DFT results

[HSE06 on r2SCAN geometries] InGaZnO4 with an amorphous structure, O atom (bonded to 2 In and 2 Zn; to 2 In and 1 Zn without the defect; 2.60 Å from the defect) at an O vacancy holding two H (charge 0; as one H on metal and a hydroxyl; the missing O was bonded to 3 In; nearest metals In at 2.0 Å, In at 2.2 Å, In at 2.3 Å, Zn at 3.0 Å and In at 3.2 Å) (remark: such values missed their lab check; a learned potential made the glass; includes a lasting rearrangement of the glass): ¹⁷O C_Q = 2.86 MHz
[DFT (r2SCAN)] amorphous In-Ga mixed oxide with a molar In-to-Ga ratio of 1:2, O atom (bonded to 2 In and 1 Ga at 1.89 to 2.13 Å), quenched structure 7, no defects (remark: such values missed their lab check; a learned potential made the glass): ¹⁷O C_Q = 5.54 MHz, electric field gradient asymmetry parameter = 0.21
[HSE06 on r2SCAN geometries] amorphous In-Ga-Zn oxide (In:Ga:Zn = 3:1:1), O atom (bonded to 4 In at 2.15 to 2.34 Å), defect-free, quenched sample 6 (remark: such values missed their lab check; a learned potential made the glass): ¹⁷O C_Q = 4.06 MHz
[HSE06 on r2SCAN geometries] amorphous InGaZnO_x (In/Ga/Zn molar ratio 1/3/6), O atom (bonded to 1 Ga and 3 Zn; 3.18 Å from the defect) at an O vacancy holding one H (charge -1; as H on metal; the missing O was bonded to 1 Ga and 3 Zn; nearest metals Zn at 1.9 Å, Zn at 2.0 Å, Ga at 2.1 Å, Zn at 2.7 Å and Ga at 2.8 Å) (remark: such values missed their lab check; a learned potential made the glass; metals trap two of the electrons, and in HSE06 such forms are almost never as stable as charge +1; the sign means little, as η is near 1): ¹⁷O C_Q = 2.73 MHz
[DFT (r2SCAN)] amorphous In-Ga-Zn oxide (In:Ga:Zn = 5:1:3), O atom (bonded to 3 In; 3.47 Å from the defect) at an O vacancy holding one H (charge -1; as H on metal; the missing O was bonded to 3 In and 1 Zn; nearest metals In at 1.6 Å, In at 2.0 Å, Zn at 2.1 Å, In at 2.7 Å and In at 3.4 Å) (remark: such values missed their lab check; a learned potential made the glass; it may ionize in a larger cell; metals trap two of the electrons, and in HSE06 such forms are almost never as stable as charge +1): ¹⁷O C_Q = 4.88 MHz, electric field gradient asymmetry parameter = 0.48
[DFT (r2SCAN)] amorphous Ga-Zn oxide (Ga:Zn = 1:2), O atom (bonded to 2 Ga and 2 Zn; 3.75 Å from the defect) at interstitial H (charge -1; as a hydroxyl; nearest metals Zn at 2.4 Å, Zn at 2.5 Å, Ga at 2.6 Å, Zn at 2.7 Å and Ga at 3.2 Å) (remark: such values missed their lab check; a learned potential made the glass; the structure isn't a minimum in HSE06; metals trap two of the electrons, and in HSE06 such forms are almost never as stable as charge +1; includes a lasting rearrangement of the glass): ¹⁷O C_Q = -3.07 MHz, electric field gradient asymmetry parameter = 0.80
[DFT (r2SCAN)] amorphous In-Ga-Zn oxide (In:Ga:Zn = 3:2:1), O atom (bonded to 1 In and 2 Ga; 3.14 Å from the defect) at an O vacancy holding one H (charge -1; as H on metal; the missing O was bonded to 1 In, 1 Ga and 1 Zn; nearest metals Zn at 1.9 Å, Ga at 1.9 Å, In at 2.2 Å, Ga at 3.2 Å and In at 3.7 Å) (remark: such values missed their lab check; a learned potential made the glass; metals trap two of the electrons, and in HSE06 such forms are almost never as stable as charge +1): ¹⁷O C_Q = 5.01 MHz, electric field gradient asymmetry parameter = 0.64
[LAK on r2SCAN geometries] amorphous In-Ga oxide (In:Ga = 3:1), O atom (bonded to 2 In and 1 Ga; 2.82 Å from the defect) at an O vacancy holding one H (charge +1; as H on metal; the missing O was bonded to 4 In; nearest metals In at 2.0 Å, In at 2.2 Å, In at 2.4 Å, In at 2.6 Å and In at 3.3 Å) (remark: such values missed their lab check; a learned potential made the glass): ¹⁷O C_Q = 3.42 MHz